Computed values

With PBEsol, we obtain for Ru2ScKO6 in No. 121 a formation energy of -1.6 eV per atom. With PBE, we obtain for Co3Fe in P-6m2 a formation energy of 0.0 eV per atom. Calculations on NiFe in No. 166 with PBE yield a formation energy of 0.0 eV per atom. With PBEsol, we obtain for SnSO4 in No. 62 a formation energy of -1.5 eV per atom. Experimentally, it has a formation enthalpy of -887 kJ/mol (298.15 K). With rVV10, we obtain for Al2InB3N6 in No. 187 a formation energy of 0.2 eV per atom. With PBE, we obtain for V2ZrTaSi4 in No. 25 (remark: doubtful: it includes the strain energy of another functional's geometry) a formation energy of -0.3 eV per atom. Calculations on Ga2CdPdLi4 in No. 160 with PET-OMAD-S (machine-learned potential) yield a formation energy of -0.4 eV per atom. Calculations on GaPt2 in No. 189 with r2SCAN yield a formation energy of -0.5 eV per atom. With r2SCAN, we obtain for VKAs in No. 129 (remark: doubtful: it includes the strain energy of another functional's geometry) a formation energy of -0.5 eV per atom. Calculations on Al4YScN6 in No. 8 with rev-vdW-DF2 yield a formation energy of -1.7 eV per atom. Calculations on LiGe2C4 in No. 38 with PBEsol (remark: doubtful: it includes the strain energy of another functional's geometry) yield a formation energy of 0.6 eV per atom. Calculations on Sc2PbTiO6 in P4/mmm with PBE yield a formation energy of -2.2 eV per atom. Calculations on Ni5Pt3IrFe3 in No. 47 with MACE-MPA-0 (machine-learned potential) yield a formation energy of -0.1 eV per atom. Calculations on rutile WO2 in No. 136 with LDA (remark: doubtful: it includes the strain energy of another functional's geometry) yield a formation energy of -2.3 eV per atom. As measured, WO2 (monoclinic, P21/c) has a formation enthalpy of -590 kJ/mol, or -2.04 eV/atom. Calculations on ordered PbCl0.4Br1.6 in No. 85 with PBEsol yield a formation energy of -1.1 eV per atom. With SevenNet-0 (machine-learned potential), we obtain for NbTiCa2O6 in No. 25 a formation energy of -2.9 eV per atom. With PBE, we obtain for V3Mn3C in Fd-3m a formation energy of -0.2 eV per atom. Calculations on Cr2O5 in No. 59 with LDA (remark: doubtful: it relaxed to a cell whose proportions differ from the given one's by over 8%) yield a formation energy of -2.2 eV per atom. Calculations on MgCd2Zn2O5 in C2/m with MACE-MPA-0 (machine-learned potential) yield a formation energy of -1.5 eV per atom. Calculations on SnMgO2 in Cm with LDA (remark: doubtful: it includes the strain energy of another functional's geometry) yield a formation energy of -2.1 eV per atom. Calculations on Zn3SnSe4 in No. 123 with LAK (remark: doubtful: it includes the strain energy of another functional's geometry) yield a formation energy of -0.4 eV per atom. Calculations on LaTiNO2 in Pmma with PBE yield a formation energy of -2.7 eV per atom. With PBEsol, we obtain for CrLiTe2 in No. 164 a formation energy of -0.5 eV per atom. With PET-OMAD-S (machine-learned potential), we obtain for WTiHfN3 in No. 156 a formation energy of -1.3 eV per atom.